Computed values

At the SCAN+rVV10 level, hexagonal ordered VSe₁.₅Te₀.₅ in P6̄m2 shows a calculated VBM–CBM gap of 0.0 eV.
According to DFT (LDA), Ta7Nb in Pmmm has an electronic density of states near the Fermi level (within about 0.2 eV) of 1.412 states/eV per atom.
At the SevenNet-0 (machine-learned potential) level, Ca2Nb2Ni11Pd in I4/mmm (remark: without LO-TO splitting) shows a highest-frequency Γ mode without LO–TO splitting of 286 cm^-1.
According to DFT (LDA), tetragonal Ta₃Al in P4/mmm (remark: doubtful) has an average band velocity magnitude at EF of 3.549 10⁵ m/s.
At the r2SCAN+rVV10 level, rhombohedral Sr₃Bi₂Se₆ in R3̄m shows a calculated VBM–CBM gap of 0.9 eV.
According to DFT (r2SCAN), monoclinic Sc₂CoGaGe in C2/m has a shortest Co–neighbor distance in the first coordination shell of 2.341 angstrom and a longest center-to-vertex distance in the Co coordination polyhedron of 2.522 angstrom.
According to SevenNet-0 (machine-learned potential), TaTiPt10 in Pmmm has a B0 of 217 GPa.
According to DFT-PBEsol, trigonal ordered Cs₁.₅K₁.₅Bi in P3m1 has an enthalpy of formation of -0.4 eV per atom.